Calculated properties

CuGeO3 [#12], (1 0 0) slab; r²SCAN+U+rVV10; surface energy 0.24 J/m2
WZn3As4 [#121]; r²SCAN+rVV10; net magnetic moment 0.00 μB/atom
LiAgCaZrF8 [#5]; HSE06; net magnetic moment 0.00 μB/atom
VSbO5 [Pnma]; r²SCAN+U+rVV10; volume 13.6 Å³/atom
Sr15PdSn8O32 [Pm]; r2SCAN; density 5.74 g/cm³; energy above competing phases 38 meV/atom; cohesive energy 5.17 eV/atom
Ta2HgC [#164], (0001) slab; r2SCAN (remark: on (0001), next to Hg); energy of H2O's fragments side by side in r2SCAN 1.01 eV
Na2La2Ag(BO3)3 [#46]; r2SCAN; volume 12.7 Å³/atom
Pb3HfO8 [#3], (1 0 0) slab; r²SCAN+rVV10; semilocal ionisation energy 6.40 eV; semilocal electron affinity 5.44 eV
Y2ZrRu2Ag2 [#139]; r2SCAN; net magnetic moment 0.00 μB/atom
Tc2NiRu [#63]; r2SCAN; net magnetic moment 0.00 μB/atom
Cd2CoMnSi2O10 [#2]; r2SCAN; calculated band gap 0.48 eV
RbMoO(PO4)Cl [#129]; r²SCAN+U; calculated least direct gap 2.33 eV
Ti3SnO8 [#65]; r²SCAN+U; volume 10.9 Å³/atom
Ta8InTe [I4mm]; r²SCAN+rVV10; formation energy -0.03 eV/atom
Pb2Ac2O7 [#4]; HSE06; calculated band gap 1.67 eV
BeGeN2 [#33], (1 1 0) slab; r2SCAN; surface energy 2.10 J/m2
Li3Ga3As4O12 [#18]; r2SCAN; density 3.71 g/cm³; energy above competing phases -3 meV/atom; cohesive energy 4.49 eV/atom
Ho3Cu3AlSi2 [#36]; r2SCAN (remark: 4f moments left out); net magnetic moment 0.00 μB/atom
lithiated spinel LiTiO2; r2SCAN; volume 9.0 Å³/atom
SiSe2 [I41/a]; r²SCAN+rVV10; density 3.71 g/cm³; energy above competing phases 13 meV/atom; cohesive energy 3.90 eV/atom; vs experiment: SiSe2 (Ibam): density = 3.65 g/cm³; SiSe2 (phase not stated): cohesive energy = 3.61 eV per atom (heats of formation)
ScNb3C4 [#65]; r2SCAN; bulk modulus 276 GPa
KPb2BiSe4 [#166], neutral vacant lead site (Va(Pb)), Pb-rich; r2SCAN; formation energy 3.04 eV
AcIrSe3 [#62]; r²SCAN+rVV10; net magnetic moment 0.00 μB/atom
Pt5Sn2 [#123]; r2SCAN; density 16.37 g/cm³; energy above competing phases 34 meV/atom; cohesive energy 5.35 eV/atom; states at Fermi level 0.18 per eV per atom
Mg2Ti3O8 [#212]; r2SCAN; net magnetic moment 0.00 μB/atom
RbHf5N6 [P-3m1]; r2SCAN; volume 13.0 Å³/atom
Ba6Zn6Ge6O23(O2) [#1]; HSE06; calculated least direct gap 4.70 eV; calculated band gap with spin-orbit coupling 4.69 eV
α-Al2O3; HSE06; formation energy -3.15 eV/atom; vs experiment: formation enthalpy = -1675 kJ/mol (hexagonal, 298.15 K)
ScWCN [P63mc], (10-11) surface; r2SCAN; surface energy 2.72 J/m2
CaFe2O4-type BaLa2O4, (0 0 1) slab; r²SCAN+rVV10; surface energy 0.83 J/m2
Zn2AuScO4 [#164], start: r²SCAN; GW (G0W0 from r²SCAN); calculated band gap 2.43 eV
ScNi4As2 [#136], carbon at an interstitial site (C(i)); r2SCAN; binding energy of one added C atom -2.34 eV; volume that one added C atom takes up 12.6 Å³; change of the cell's net moment with one C atom added 0.00 μB